Relaxed structures from a DFT study of the etch step SF4(g) → F (on 1 Si) + SF3 (on 1 Si) (SF4 breaking its S-F bond) on bare Si(111), with adatoms and rest atoms (2×2)

They can include metastable forms and reference structures, such as a clean host or a free molecule. Learned potentials proposed many of the starting structures, and made any amorphous part.

A slab (F4H12SSi75), relaxed in r2SCAN+rVV10 with the first 36 atoms held:
92
Lattice="13.3149 0 0 -6.6574 11.531 0 0 0 25" pbc="T T F"
H 2.221 0.004 6
H 8.894 0.004 6.002
H 5.542 1.939 6.002
H 12.199 1.91 6.002
H 2.236 3.848 6.002
H 8.879 3.847 6
H -1.115 5.782 6.002
H 5.541 5.754 6.002
H -4.421 7.691 6.002
H 2.221 7.691 6
H -1.116 9.598 6.002
H 5.543 9.626 6.002
Si 2.219 0 7.497
Si 8.877 0 7.497
Si -1.11 1.922 7.497
Si 5.548 1.922 7.497
Si 2.219 3.844 7.497
Si 8.877 3.844 7.497
Si -1.11 5.766 7.497
Si 5.548 5.766 7.497
Si -4.438 7.687 7.497
Si 2.219 7.687 7.497
Si -1.11 9.609 7.497
Si 5.548 9.609 7.497
Si 0 0 8.282
Si 6.657 0 8.282
Si 3.329 1.922 8.282
Si 9.986 1.922 8.282
Si 0 3.844 8.282
Si 6.657 3.844 8.282
Si -3.329 5.766 8.282
Si 3.329 5.766 8.282
Si 0 7.687 8.282
Si 6.657 7.687 8.282
Si -3.329 9.609 8.282
Si 3.329 9.609 8.282
Si 0.061 0.004 10.626
Si 3.297 1.868 10.627
Si 9.951 1.984 10.627
Si 6.729 3.846 10.628
Si 9.951 5.705 10.627
Si 3.294 5.829 10.628
Si 0.071 7.689 10.627
Si 3.294 9.549 10.627
Si -3.356 9.665 10.626
Si 6.67 0.002 10.66
Si -0.005 3.855 10.661
Si 6.652 7.678 10.66
Si 11.089 0.001 11.081
Si 4.441 3.849 11.076
Si -2.215 7.682 11.079
Si 4.466 0.002 11.495
Si 1.097 1.946 11.496
Si 7.76 1.912 11.522
Si -2.205 3.845 11.52
Si 1.104 5.755 11.522
Si 7.761 5.78 11.524
Si 4.453 7.69 11.523
Si 1.103 9.622 11.521
Si 7.756 9.591 11.484
Si 11.092 0.009 13.347
Si 4.445 3.857 13.344
Si -2.211 7.688 13.345
Si 4.395 0.002 13.886
Si 1.132 1.885 13.886
Si 7.846 2.048 13.927
Si 10.95 3.853 13.924
Si 7.841 5.641 13.93
Si 1.179 5.897 13.927
Si 4.293 7.69 13.929
Si 1.19 9.488 13.925
Si -5.526 9.647 13.869
Si 8.983 0.002 14.466
Si 12.13 1.838 14.477
Si 5.507 2.038 14.47
Si 2.339 3.867 14.47
Si 5.498 5.68 14.463
Si -1.162 5.859 14.464
Si -4.315 7.672 14.478
Si -1.145 9.501 14.476
Si 5.472 9.709 14.478
Si -4.439 11.527 14.695
Si 8.879 3.846 15.038
Si 2.219 7.69 15.037
Si 11.098 0.016 15.759
Si 4.44 3.849 15.752
Si -2.207 7.697 15.758
F -3.035 10.474 17.15
F 0.595 0.604 17.162
F 2.833 1.094 17.235
S -4.604 11.202 17.163
F -4.588 11.219 18.826

A slab (F4H12SSi75), relaxed in r2SCAN+rVV10 with the first 36 atoms held:
92
Lattice="13.3149 0 0 -6.6574 11.531 0 0 0 25" pbc="T T F"
H 2.221 0.004 6
H 8.894 0.004 6.002
H 5.542 1.939 6.002
H 12.199 1.91 6.002
H 2.236 3.848 6.002
H 8.879 3.847 6
H -1.115 5.782 6.002
H 5.541 5.754 6.002
H -4.421 7.691 6.002
H 2.221 7.691 6
H -1.116 9.598 6.002
H 5.543 9.626 6.002
Si 2.219 0 7.497
Si 8.877 0 7.497
Si -1.11 1.922 7.497
Si 5.548 1.922 7.497
Si 2.219 3.844 7.497
Si 8.877 3.844 7.497
Si -1.11 5.766 7.497
Si 5.548 5.766 7.497
Si -4.438 7.687 7.497
Si 2.219 7.687 7.497
Si -1.11 9.609 7.497
Si 5.548 9.609 7.497
Si 0 0 8.282
Si 6.657 0 8.282
Si 3.329 1.922 8.282
Si 9.986 1.922 8.282
Si 0 3.844 8.282
Si 6.657 3.844 8.282
Si -3.329 5.766 8.282
Si 3.329 5.766 8.282
Si 0 7.687 8.282
Si 6.657 7.687 8.282
Si -3.329 9.609 8.282
Si 3.329 9.609 8.282
Si 0.061 -0.001 10.626
Si 3.302 1.87 10.626
Si 9.952 1.985 10.627
Si 6.729 3.846 10.627
Si 9.952 5.705 10.627
Si 3.295 5.829 10.627
Si 0.072 7.689 10.628
Si 3.294 9.549 10.627
Si -3.359 9.666 10.627
Si 6.67 0.002 10.661
Si -0.005 3.857 10.66
Si 6.653 7.679 10.661
Si 11.089 0.002 11.081
Si 4.443 3.851 11.081
Si -2.216 7.684 11.076
Si 4.466 0.002 11.495
Si 1.099 1.944 11.483
Si 7.761 1.912 11.521
Si -2.204 3.845 11.523
Si 1.105 5.755 11.523
Si 7.761 5.78 11.521
Si 4.453 7.689 11.521
Si 1.103 9.623 11.521
Si 7.755 9.589 11.495
Si 11.093 0.004 13.347
Si 4.446 3.855 13.347
Si -2.211 7.686 13.343
Si 4.398 0.007 13.885
Si 1.131 1.894 13.868
Si 7.847 2.05 13.926
Si 10.95 3.851 13.929
Si 7.837 5.64 13.926
Si 1.182 5.898 13.93
Si 4.293 7.687 13.925
Si 1.191 9.49 13.926
Si -5.527 9.65 13.886
Si 8.984 0.005 14.466
Si 12.13 1.832 14.478
Si 5.511 2.038 14.476
Si 2.342 3.867 14.477
Si 5.496 5.68 14.467
Si -1.16 5.859 14.461
Si -4.318 7.67 14.47
Si -1.148 9.501 14.471
Si 5.471 9.702 14.476
Si 2.218 0.009 14.686
Si 8.877 3.847 15.038
Si 2.221 7.692 15.039
Si 4.451 3.84 15.759
Si -2.216 7.688 15.751
Si 4.441 11.523 15.758
S 2.042 0.319 17.147
F 3.597 1.081 17.137
F -6.051 10.885 17.142
F -3.803 10.444 17.218
F 2.059 0.295 18.811

A slab (F4H12SSi75), relaxed in r2SCAN+rVV10 with the first 36 atoms held:
92
Lattice="13.3149 0 0 -6.6574 11.531 0 0 0 25" pbc="T T F"
H 2.221 0.004 6
H 8.894 0.004 6.002
H 5.542 1.939 6.002
H 12.199 1.91 6.002
H 2.236 3.848 6.002
H 8.879 3.847 6
H -1.115 5.782 6.002
H 5.541 5.754 6.002
H -4.421 7.691 6.002
H 2.221 7.691 6
H -1.116 9.598 6.002
H 5.543 9.626 6.002
Si 2.219 0 7.497
Si 8.877 0 7.497
Si -1.11 1.922 7.497
Si 5.548 1.922 7.497
Si 2.219 3.844 7.497
Si 8.877 3.844 7.497
Si -1.11 5.766 7.497
Si 5.548 5.766 7.497
Si -4.438 7.687 7.497
Si 2.219 7.687 7.497
Si -1.11 9.609 7.497
Si 5.548 9.609 7.497
Si 0 0 8.282
Si 6.657 0 8.282
Si 3.329 1.922 8.282
Si 9.986 1.922 8.282
Si 0 3.844 8.282
Si 6.657 3.844 8.282
Si -3.329 5.766 8.282
Si 3.329 5.766 8.282
Si 0 7.687 8.282
Si 6.657 7.687 8.282
Si -3.329 9.609 8.282
Si 3.329 9.609 8.282
Si 0.064 0.002 10.625
Si 3.298 1.868 10.625
Si 9.952 1.985 10.627
Si 6.73 3.846 10.628
Si 9.952 5.706 10.627
Si 3.295 5.829 10.628
Si 0.071 7.689 10.628
Si 3.294 9.548 10.628
Si -3.358 9.666 10.624
Si 6.67 0.001 10.661
Si -0.003 3.854 10.662
Si 6.653 7.679 10.66
Si 11.092 0.001 11.075
Si 4.441 3.848 11.076
Si -2.216 7.685 11.077
Si 4.465 0.002 11.493
Si 1.099 1.944 11.498
Si 7.761 1.911 11.522
Si -2.204 3.844 11.52
Si 1.105 5.755 11.521
Si 7.762 5.78 11.524
Si 4.455 7.689 11.524
Si 1.102 9.622 11.525
Si 7.756 9.589 11.488
Si 4.457 3.852 13.344
Si -2.204 7.678 13.347
Si 4.433 11.527 13.342
Si 4.385 0.003 13.879
Si 1.142 1.876 13.895
Si 7.846 2.049 13.928
Si 10.952 3.85 13.923
Si 7.843 5.641 13.932
Si 1.183 5.896 13.926
Si 4.296 7.689 13.931
Si 1.188 9.486 13.933
Si -5.519 9.657 13.871
Si 8.985 0.002 14.463
Si 12.13 1.831 14.46
Si 5.508 2.029 14.476
Si 2.345 3.867 14.463
Si 5.5 5.679 14.462
Si -1.156 5.852 14.466
Si -4.313 7.675 14.466
Si -1.154 9.5 14.471
Si 5.482 9.703 14.475
Si -4.433 11.521 14.743
Si 8.882 3.845 15.039
Si 2.222 7.687 15.04
Si 11.098 -0.001 15.748
Si 4.446 3.847 15.75
Si -2.219 7.693 15.755
S -3.945 10.585 17.027
F -5.494 9.828 17.062
F -2.483 11.488 17.107
F 2.001 0.325 17.687
F -3.65 10.008 18.549
